First-principles data

HSE06+D3(BJ) gives In2Ga2TeS5 (Cm) a harmonic average of the effective mass of holes over crystal directions of 0.472 m₀, a polycrystalline shear modulus in the Voigt-Reuss-Hill approximation of 23.37 GPa, an E$_{VRH}$ of 59.23 GPa, a highest Γ-point phonon frequency of the simulation cell of 405.5 cm^-1, a formation energy referenced to the Cmc21 phases of InGaTe$_3$ and InGaS$_3$ of 15.68 meV per atom and a polycrystalline Poisson's ratio ν (Hill average) of 0.267.
DFT-PBEsol predicts that La$_2$Rh$_3$Ge (R$\bar{3}$m) (-4.5% biaxial strain in the (0001) plane, other dimensions held) has a lowest Γ-point phonon frequency excluding acoustic modes (imaginary reported as negative) of 75.79 cm^-1.
DFT-r2SCAN predicts that LaY$_2$C$_3$O$_9$F$_3$ (Amm2) has an average distance between Y and its 11 nearest neighbours of 2.530 Å.
DFT-r2SCAN predicts that Ca4Cd (P-1) has a DOS within ~0.4 eV of E$_F$ of 0.881 states/eV per atom.
DFT (LDA) gives ScZn2 (P6/mmm) a lowest Γ-point phonon frequency excluding acoustic modes (imaginary reported as negative) of 110.9 cm^-1.
DFT-PBEsol predicts that V$_3$C$_2$N (Immm) (+0.5% biaxial strain in the (001) plane) has a volume of 8.7 Å3/atom.
DFT-PBEsol gives Nb2Mo3 (R-3m) (at 6 GPa) a volume of 15.7 Å3/atom.
DFT-HSE06 predicts that TaPd (P4/mmm) (remark: without LO-TO splitting) has a maximum zone-center phonon frequency (no LO-TO splitting) of 178 cm^-1.
AM05+U predicts that Sc$_2$TiNbO$_7$ (Cm) (remark: doubtful: a missing or small moment may come from starting with too little spin, or none) has a computed energy band gap of 0.00 eV.
PBEsol+U gives CaMnSi$_2$O$_6$ (R$\bar{3}$) (-3% uniaxial strain along [11-20]) a maximum site-projected spin moment of 4.638 Bohr magnetons.
DFT-PBEsol predicts that Na2SrSiO4 (I-42m) has a bulk elastic modulus of 75 GPa.
In experiments on unstrained CoNi3 (Fm-3m), the ordered moment is 1.9 μB (for Co, neutron diffraction). MS-PBEl predicts that CoNi$_3$ (R$\bar{3}$m) (+2.4% biaxial strain in the (0001) plane, other dimensions held) has a DOS within ~0.2 eV of E$_F$ of 1.000 states/eV per atom, a ⟨v$_F$⟩ of 3.496 10⁵ m/s, a spin polarisation near the Fermi level of -68.80 % and a maximum site-projected spin moment of 1.786 Bohr magnetons.